{"formula": "Ac2Ni2Se", "sg": "R-3m", "xc": "r2SCAN+rVV10", "colour CIELAB (L*)": 70, "colour CIELAB (a*)": 0.00, "colour CIELAB (b*)": 4, "colour CIELAB (C*)": 4}
{"formula": "Fe3GaAl", "sg": "R-3m", "xc": "r²SCAN", "states at the Fermi level [per eV per atom]": 0.47}
{"formula": "Ba4Pt2I", "sg": "R-3m", "xc": "r2SCAN+rVV10", "unscreened plasma energy of free electrons [eV]": 2.37, "least unscreened plasma energy over polarisations [eV]": 1.19, "lowest plasmon [eV]": 5.09, "plasmonic quality −ε1/ε2 at 633 nm": 0.21, "sunlight absorbed by an opaque piece [%]": 62, "daylight through a 10 nm film [%]": 74}
{"formula": "ordered Mg0.25Zn0.75Ag", "sg": "Pmm2", "xc": "r²SCAN", "electrons per atom (filled shells, Ag 4d)": 9.9, "band centre from the Fermi level (filled shells, Ag 4d) [eV]": -5.23, "electrons per atom (filled shells, Zn 3d)": 10, "band centre from the Fermi level (filled shells, Zn 3d) [eV]": -7.77}